Calculated properties

AgAu2 (#71) by r²SCAN → Bader partial charge averaged over Ag sites 0.26 e, Bader partial charge averaged over Au sites -0.13 e
nickel aluminum oxide (NiAl2O4) (#91) by r²SCAN+U → Bader partial charge averaged over Ni sites 1.31 e, Bader partial charge averaged over Al sites 2.58 e, Bader partial charge averaged over O sites -1.62 e
V4Al23 (#194) by r²SCAN → Bader partial charge averaged over V sites -0.37 e, Bader partial charge averaged over Al sites 0.06 e
Hf3Mn2Al (#123) by r²SCAN → Bader partial charge averaged over Hf sites 1.07 e, Bader partial charge averaged over Mn sites -1.23 e, Bader partial charge averaged over Al sites -0.76 e
CsYbGaTe3 (Cmcm) by r²SCAN+rVV10 → Bader partial charge averaged over Cs sites 0.78 e, Bader partial charge averaged over Yb sites 1.52 e, Bader partial charge averaged over Ga sites 0.59 e, Bader partial charge averaged over Te sites -0.97 e
RbV2O4(IO3)3 (Ima2) by r²SCAN → Bader partial charge averaged over Rb sites 0.92 e, Bader partial charge averaged over V sites 2.34 e, Bader partial charge averaged over I sites 2.74 e, Bader partial charge averaged over O sites -1.06 e
KAc2US6 (#146) by r²SCAN+rVV10 → Bader partial charge averaged over K sites 0.81 e, Bader partial charge averaged over Ac sites 2.12 e, Bader partial charge averaged over U sites 2.21 e, Bader partial charge averaged over S sites -1.21 e
C11H9F2NO2 (#2) by r²SCAN+rVV10 → Bader partial charge averaged over C sites 0.36 e, Bader partial charge averaged over H sites 0.13 e, Bader partial charge averaged over O sites -1.19 e, Bader partial charge averaged over N sites -1.35 e, Bader partial charge averaged over F sites -0.68 e
YAuAl3 (#62) by r²SCAN → Bader partial charge averaged over Y sites 1.52 e, Bader partial charge averaged over Au sites -3.66 e, Bader partial charge averaged over Al sites 0.71 e
TlLaOSe (#12) by r²SCAN+rVV10 → Bader partial charge averaged over Tl sites 0.45 e, Bader partial charge averaged over La sites 2.02 e, Bader partial charge averaged over O sites -1.34 e, Bader partial charge averaged over Se sites -1.13 e
NaTaS6 (#9) by r²SCAN → Bader partial charge averaged over Na sites 0.88 e, Bader partial charge averaged over Ta sites 2.08 e, Bader partial charge averaged over S sites -0.49 e
Ti4Pd2N (Fd-3m) by r²SCAN → Bader partial charge averaged over Ti sites 1.38 e, Bader partial charge averaged over Pd sites -1.82 e, Bader partial charge averaged over N sites -1.88 e
Pt9Cu2Au (#123) by r²SCAN → Bader partial charge averaged over Pt sites -0.12 e, Bader partial charge averaged over Cu sites 0.51 e, Bader partial charge averaged over Au sites 0.06 e
LaAu2Al2 (I4/mmm) by r²SCAN → Bader partial charge averaged over La sites 1.65 e, Bader partial charge averaged over Au sites -2.47 e, Bader partial charge averaged over Al sites 1.65 e
Ti3RuS6 (R-3) by r²SCAN → Bader partial charge averaged over Ti sites 1.74 e, Bader partial charge averaged over Ru sites 0.66 e, Bader partial charge averaged over S sites -0.98 e
cementite-type tricobalt carbide by r²SCAN → Bader partial charge averaged over Co sites 0.35 e, Bader partial charge averaged over C sites -1.04 e